Computed values

Compound	Space group	System	Theory	Remark	Smallest-magnitude principal value of the ²⁷Al hyperfine tensor [MHz]	Intermediate-magnitude principal component of A(²⁷Al) [MHz]	²⁷Al principal hyperfine constant Aii (largest in magnitude) [MHz]
sapphire (aluminum(III) oxide)	-	Y-C pair (Y_{Al}–C_{O}), charge 0, spin 1, about C1 symmetry, nucleus: Al with 5 O at 1.86 to 1.99 Å and 1 C at 1.96 Å, 1.96 Å from the atom with the most spin	HSE06	the isotropic part lacks core polarization	14.2	15.2	28.9
wurtzite aluminium nitride	P6_3mc, no. 186	Ti-Ge pair (Ti_{Al}–Ge_{Al}), charge -1, spin 1/2, about Cs symmetry, nucleus: Al with 4 N at 1.83 to 1.91 Å, 3.29 Å from the atom with the most spin, mean of 2 alike	HSE06	the isotropic part lacks core polarization	7.14	7.80	9.74